DFT results

[r2SCAN+rVV10] 1 ML pseudomorphic Zn/Cu(100) (remark: the added element's arrangement is assumed): electron work function = 4.53 eV
[PBEsol + dilute-defect thermodynamics] Al3Ni5 (space group #65), Al on the Ni site, site multiplicity 4, site symmetry 2mm, a < b (remark: not checked against measurements): apparent defect formation energy at 300 °C, stoichiometric composition = 1.51 eV, Arrhenius formation energy at 300 °C in Al-rich material (0.2 at.% excess Al) = 1.07 eV, Arrhenius formation energy at 300 °C in Ni-rich material (0.2 at.% excess Ni) = 1.95 eV
[rev-vdW-DF2] AlH3 adsorbed on Al/Ni-terminated NiAl(110) (remark: this method missed its lab check): binding energy to the surface (negative if bound) = -2.12 eV, formation energy with respect to solid Al and gas-phase H2 = -0.74 eV
[DD-PBE0 on HSE06 geometries] InGaZnO4 (space group P2/m), Pt on Ga's site, Ga and Zn ordered in rows, charge +2, spin 1/2, about C1 symmetry, nucleus: In with 6 O at 2.13 to 2.25 Å, 3.68 Å from the atom with the most spin: net spin within the atom's Voronoi cell = 0.000 electrons
[HSE06 on r2SCAN+rVV10 geometries] unsupported 8-cation-layer ZrO2 (011) slab cleaved from the monoclinic P21/c phase, 1 × 3 O removed and 1 × 2 N added per 38 Å² of each surface (remark: not checked against measurements; the k-mesh can miss a band edge): E_vac − E_CBM(bulk) averaged over both faces = 1.20 eV
[rev-vdW-DF2] MoOI4 adsorbed on the Si-terminated Mo3Si(110) surface: max. Mo-I bond length (adsorbate) = 2.92 Å, intra-adsorbate Mo–O bond length = 2.13 Å
[r2SCAN+rVV10] Si0.5Ge0.5(100)-(2×1), with one H on each dimer atom, etch step (*Si)2(*SiH)GeH + HCl(g) → (*Si)(*SiH)GeHCl + *SiH (HCl breaking the Ge-Si back bond), at a site where one Ge atom starts bonded to H at 1.54, Si at 2.40, Si at 2.41, Si at 2.44 Å, 1.22 nm² cell (remark: not checked against measurements; one random arrangement of the alloy): E_ads of the reactant prior to reaction (more negative = stronger binding) = -0.19 eV, energy of reaction at the most stable site found, referenced to the separated reactants = 0.04 eV
[HSE06] interstitial C inside the layer in free-standing monolayer 2H-WS2 (remark: the same atoms are lower as another defect; such sites, shapes and spins missed their lab check): overall spin moment when the charge is 0 = 0.0 μB, shortest C–W bond length, charge state 0 = 2.02 Å, net Bader charge of C in the 0 charge state = -0.74 e, overall spin moment when the charge is -2 = 0.0 μB, shortest C–S bond length, charge state -2 = 1.72 Å, net Bader charge of C in the -2 charge state = -0.80 e
[LAK + Boltzmann transport with a constant mean free path] LiGe (space group I41/a), r2SCAN structure (remark: the same calculation in r2SCAN missed its lab check; its Fermi surface is small, so slight doping could change this greatly): single-band carrier concentration at 295 K from the absolute value of the mean RH = 0.0422 ×10²² cm⁻³, μH(295 K) per nm of mean free path = 4.45 cm² V⁻¹ s⁻¹
[CCSD(T)//ωB97X-D3(BJ)] the gas-phase ion-pair formation e⁻ + TaHF4 → TaHF3⁺ + F⁻ + e⁻ (remark: not checked against measurements): thermochemical threshold at 0 K = 10.38 eV
[PBEsol on HSE06 geometries] magnesium oxide (MgO) (space group #225), Mg vacancy, charge -1, spin 1/2, about C4v symmetry, nucleus: Mg with 6 O at 2.01 to 2.22 Å, 2.22 Å from the atom with the most spin (remark: HSE06, which gave the structure, may spread the hole too far; the isotropic part lacks core polarization): ²⁵Mg isotropic hyperfine coupling constant = 2.52 MHz, anisotropic ²⁵Mg hyperfine coupling constant b (A∥ = a + 2b) = -0.51 MHz
[transition-state theory on rev-vdW-DF2//r2SCAN+rVV10] Co(0001) with 1 ML of H in fcc hollow sites, (dimethylamino)trimethylsilane adsorbed, A = 0.84 nm² per cell (remark: not checked against measurements; another reaction may be faster): Arrhenius activation energy for molecular desorption (250 °C) = 0.49 eV, log10 of the rate constant for non-dissociative desorption in s⁻¹ at 150 °C = 10.9, log10 of the rate constant for non-dissociative desorption in s⁻¹ at 250 °C = 12.0, log10 of the rate constant for non-dissociative desorption in s⁻¹ at 350 °C = 12.8
[r2SCAN-D4//ωB97X-D3(BJ)] gaseous TiCl4(NH3), name: amminetetrachlorotitanium (remark: not checked against measurements): IP_vert = 10.29 eV, adiabatic ionization energy = 9.66 eV, vertical electron affinity (VEA) = 1.66 eV, adiabatic electron affinity (EA_a) = 2.19 eV, E(neutral) − E(anion) at the anion's equilibrium geometry = 2.49 eV
[LAK + Boltzmann transport with a constant mean free path] Al3Os2 (space group #139), at the r2SCAN equilibrium geometry (remark: not checked against measurements): [ρ(B) − ρ(0)]/ρ(0) (orbital, B ⊥ J, mean of three axes, Bλ = 100 T nm) = 0.42 %, [ρ(B) − ρ(0)]/ρ(0) (orbital, B ⊥ J, mean of three axes, Bλ = 1000 T nm) = 21 %, longitudinal Lorentz-force magnetoresistance Δρ/ρ0 (three-axis mean, B × mean free path = 100 T nm) = 0.12 %, longitudinal Lorentz-force magnetoresistance Δρ/ρ0 (three-axis mean, B × mean free path = 1000 T nm) = 7.0 %
[HSEsol] quartz-type germania, Al on the Ge site, most stable configuration of each charge state (remark: not checked against measurements): V_rel (q = 0) = 2.6 Å³
[r2SCAN] Al3Ru2 (space group #139), O at a vacancy trap on the Ru sublattice, O in 5-fold Al coordination (remark: rough, from a coarse k-mesh): defect relaxation volume = 0.7 Å³